First-principles data

When a free-standing (011) film of 4 cation layers cut from monoclinic (P21/c) HfO2 (bare) is calculated with r2SCAN+rVV10 (remark: not checked against measurements; the k-mesh can miss a band edge), the ionisation energy (mean of both faces) is 6.46 eV, the electron affinity (mean of both faces) is 1.86 eV and the calculated band gap (counting any surface states) is 4.60 eV.
We ran r2SCAN+rVV10 on a freestanding ZrO$_{2}$ membrane with (001) faces and 8 cation layers, derived from the centrosymmetric Pbcn polymorph (indexed with a = 5.0 Å, b = 5.6 Å, c = 5.2 Å, no adsorbates) (remark: not checked against measurements; the Pbcn crystal isn't quite a minimum; the film left that phase as it relaxed, and what it became depends on the search; the k-mesh can miss a band edge) and found that its ionisation energy (mean of both faces) is 7.68 eV, its electron affinity (mean of both faces) is 3.69 eV and its calculated band gap (counting any surface states) is 3.99 eV.
We ran one-shot HSE06 on r2SCAN+rVV10 orbitals and geometries on a vacuum-separated Hf$_{0.5}$Zr$_{0.5}$O$_{2}$ (100) slab containing 3 cation planes and constructed from the antipolar orthorhombic structure (space group Pbca) (bare slab with cations ordered in alternating Hf and Zr planes, Miller indices for a 10.0 × 5.2 × 5.1 Å cell) (remark: not checked against measurements; it may have no barrier to the lower form; only metastable; the k-mesh can miss a band edge) and found that its ionisation energy (face with the higher vacuum level) is 8.10 eV, its ionisation energy (face with the lower vacuum level) is 7.89 eV, its electron affinity (face with the higher vacuum level) is 3.02 eV, its electron affinity (face with the lower vacuum level) is 2.81 eV and its calculated band gap (counting any surface states) is 5.08 eV.
When an unsupported (100) slab of rutile TiO$_{2}$ (space group P42/mnm) containing 6 cation layers (2×2 slab, coverage of 1 H$_{2}$O per 54 Å² on each face) is calculated with r2SCAN+rVV10 (remark: not checked against measurements; sensitive to the arrangement of H; the k-mesh can miss a band edge), the ionisation energy (mean of both faces) is 7.59 eV, the electron affinity (mean of both faces) is 5.04 eV and the calculated band gap (counting any surface states) is 2.55 eV.
We ran one-shot HSE06 on r2SCAN+rVV10 orbitals and geometries on a free-standing α-Ga$_{2}$O$_{3}$(0001) slab (corundum, R$\bar{3}$c) with 8 cation layers (indexed with a = 5.0 Å, b = 5.0 Å, c = 13.4 Å, no adsorbates) (remark: this method missed its lab check; the k-mesh can miss a band edge) and found that its ionisation energy (from the bulk band edge, mean of both faces) is 8.00 eV.
When a substrate-free Hf$_{0.5}$Zr$_{0.5}$O$_{2}$ film 6 cation layers thick, cut parallel to the (101) plane of the tetragonal P42/nmc crystal (indexed on a 3.6 × 3.6 × 5.2 Å cell, Hf and Zr in alternate planes, bare, doped with 1 Sr for Hf and 1 O vacancy per 45 Å² cell, dopants in the middle layers) is calculated with one-shot HSE06 on r2SCAN+rVV10 orbitals and geometries (remark: not checked against measurements; the doped film is only metastable; the k-mesh can miss a band edge), the ionisation energy (face with the higher vacuum level) is 7.90 eV, the ionisation energy (face with the lower vacuum level) is 7.73 eV, the electron affinity (face with the higher vacuum level) is 2.62 eV, the electron affinity (face with the lower vacuum level) is 2.45 eV and the calculated band gap (counting any surface states) is 5.28 eV.
When an unsupported (101) slab of rutile SnO$_{2}$ (space group P42/mnm) containing 6 cation layers (2 F in place of one O, substitution density 1 per 27 Å² on each surface) is calculated with one-shot HSE06 on r2SCAN+rVV10 orbitals and geometries (remark: this method missed its lab check; the k-mesh can miss a band edge), the ionisation energy (from the bulk band edge, mean of both faces) is 9.98 eV.
When a free-standing α-Al$_{2}$O$_{3}$(0001) slab (corundum, R$\bar{3}$c) with 8 cation layers (top and bottom surfaces each with 2 H$_{2}$O added per 20 Å², Miller indices of the 4.8 × 4.8 × 13.0 Å cell) is calculated with one-shot HSE06 on r2SCAN+rVV10 orbitals and geometries (remark: not checked against measurements; some molecules are loosely bound and turn easily; sensitive to the arrangement of H; the k-mesh can miss a band edge), the ionisation energy (mean of both faces) is 8.05 eV, the electron affinity (mean of both faces) is 1.06 eV and the calculated band gap (counting any surface states) is 6.99 eV.
We ran r2SCAN+rVV10 on a free-standing (11-20) film of 4 cation layers cut from hexagonal (P-3m1) La2O3 (indexed on a 3.9 × 3.9 × 6.1 Å cell, bare) (remark: the same calculation in HSE06 missed its lab check; the k-mesh can miss a band edge) and found that its ionisation energy (from the bulk band edge, mean of both faces) is 4.30 eV.
When a substrate-free HfO$_{2}$ film 6 cation layers thick, cut parallel to the (101) plane of the tetragonal P42/nmc crystal (indexed with a = 3.6 Å, b = 3.6 Å, c = 5.2 Å, clean slab, 2 Hf replaced by Al in the middle layers, with 1 O vacancy, per 45 Å² cell) is calculated with r2SCAN+rVV10 (remark: not checked against measurements; the doped film is only metastable; the k-mesh can miss a band edge), the ionisation energy (face with the higher vacuum level) is 7.07 eV, the ionisation energy (face with the lower vacuum level) is 6.97 eV, the electron affinity (face with the higher vacuum level) is 3.00 eV, the electron affinity (face with the lower vacuum level) is 2.91 eV and the calculated band gap (counting any surface states) is 4.06 eV.